DFT results

The Al_Ir–O_Ir pair (with O off-center) in cubic Ir (iridium) [Fm-3m, #225] (108-site supercell, pair separation 1.79 Å, lattice-site separation 2.72 Å, no common host neighbors, O coordinated by 2 Ir) was studied in PBEsol on rescaled r2SCAN geometries (remark: the same calculation in r2SCAN missed its lab check on indium's pairs in Cu and Ag; may include binding to the vacancy beside O), where its pair binding energy (positive when binding is favorable) equals 0.860 eV.
the gas-phase addition MoO2(acac)2 + H2 → Mo(acac)2(OH)2 (acac: acetylacetonate) was studied in ωB97X-D3(BJ), where its q(Mo) (Hirshfeld, reactant 1) equals 0.93 e, its bond length r(H–H) for the reacting bond of reactant 2 equals 0.76 angstrom and its Mayer bond order of the reacting H–H bond in the second reactant equals 1.00.
Within LC-ωPBE-D3(BJ)/SMD//B3LYP-D4, Si-N bond breaking in silicon nitride (modeled by the cluster Si(NH<sub>2</sub>)<sub>2</sub>F-NHSiH<sub>3</sub>) by an aqueous HF/HOAc etchant (extra explicit H2O: 3, etchant: 1 mol/L, preassociated, mechanism: associative) (remark: this method missed its lab check) is found to have a ΔG (separated reactants → TS5, H transfer, T = 25 °C) of -87.7 kJ/mol, a Gibbs free energy of the fifth intermediate (adduct) relative to the separated reactants at 25 °C of -105.5 kJ/mol, a Gibbs free energy of TS6 (Si-N bond cleavage) relative to the separated reactants at 25 °C of -77.4 kJ/mol and a Gibbs free energy of the product complex relative to the separated reactants at 25 °C of -95.3 kJ/mol.
Within transition-state theory on optB88-vdW//r2SCAN+rVV10, the reaction [C2H5O]* + Hf(OtBu)4 → OtBu* + [C2H5O]Hf(OtBu)3 (Hf(OtBu)4 = tetrakis(tert-butoxo)hafnium) at a full inhibitor layer of ethanol (bound by EtOH + OH* → C2H5O* + H2O; 5.9 per nm²) on amorphous HfO2 with 6.7 OH per nm² (1.19 nm² cell, gas at 10 Pa) (remark: not checked against measurements; crowded by its periodic images; from a constrained structure, not a true saddle; in the adsorbed product the ligand only bridges to the surface; one patch of a glass that a learned potential made; the constraint may raise the top; the separated products may be too high; with estimated vibrations) is found to have a log10 of the net rate per site in s⁻¹ at 150 °C, for this reaction in the absence of competing ones of -26.7, a log10 of the net rate per site in s⁻¹ at 250 °C, for this reaction in the absence of competing ones of -23.2 and a log10 of the net rate per site in s⁻¹ at 350 °C, for this reaction in the absence of competing ones of -20.8.
Within r2SCAN meta-GGA, an O atom (bonded to 2 In and 2 Ga; 2.54 Å from the defect) at an O vacancy holding one H (charge +1; as H on metal; the missing O was bonded to 2 In and 2 Ga; nearest metals Ga at 1.9 Å, In at 2.2 Å, Ga at 2.6 Å, In at 2.8 Å and In at 3.5 Å) in a-InGaZnO<sub>4</sub> (cooling rate 270 K/ps) (remark: such values missed their lab check; a learned potential made the glass) is found to have a ¹⁷O quadrupolar coupling constant C_Q of 1.73 MHz and an EFG asymmetry parameter η of 0.84.
Within r2SCAN meta-GGA, a Zn atom (neighbours O at 1.84, 1.93 and 1.95 Å; nearest metal Zn at 2.82 Å; 2.22 Å from the defect) at an O vacancy (charge +1; the missing O was bonded to 1 In, 1 Ga and 2 Zn; nearest metals In at 1.8 Å, Zn at 2.2 Å, Zn at 2.6 Å, Ga at 3.0 Å and Ga at 3.6 Å) in amorphous indium gallium zinc oxide with an atomic ratio of In:Ga:Zn = 3:1:2 (remark: not checked against measurements; a learned potential made the glass; the isotropic part lacks core polarization; this form is never the stable one in HSE06) is found to have a zinc-67 isotropic hyperfine constant of 17.5 MHz, a smallest-magnitude ⁶⁷Zn A-tensor principal component of 13.1 MHz, a ⁶⁷Zn hyperfine coupling A<sub>yy</sub> (intermediate-magnitude principal value) of 15.5 MHz and a ⁶⁷Zn hyperfine tensor eigenvalue of greatest magnitude of 23.9 MHz.
The etch reaction MgF2(s) + CH3OH(g) → MgF(OCH3)(g) + HF(g) of MgF<sub>2</sub> (bulk) [P42/mnm] was studied in RPBE//r2SCAN+rVV10 (remark: only r2SCAN+rVV10 has a lab check's verdict), where its overall reaction energy, normalized per atom removed equals 3.75 eV.
Within LAK on r2SCAN geometries, a Zn atom (bonded to 4 O; 3.62 Å from the defect) at an O vacancy (charge +2; the missing O was bonded to 3 Ga; nearest metals Ga at 2.5 Å, Ga at 2.6 Å, Ga at 2.8 Å, Zn at 3.5 Å and Ga at 3.6 Å) in amorphous indium gallium zinc oxide with an atomic ratio of In:Ga:Zn = 1:2:1 (remark: such values missed their lab check; a learned potential made the glass; includes a lasting rearrangement of the glass) is found to have a ⁶⁷Zn quadrupole coupling constant (C_Q) of 11.0 MHz.